Ni adatom on Rh(111) by transition-state theory on RPBE with PBEsol's prefactor (remark: the same calculation in r2SCAN+rVV10 missed its lab check on barriers) -> rate constant k_hop(25 °C) per path, easiest direction 1.1e+10 s⁻¹, rate constant k_hop(100 °C) per path, easiest direction 3.1e+10 s⁻¹, rate constant k_hop(250 °C) per path, easiest direction 1.1e+11 s⁻¹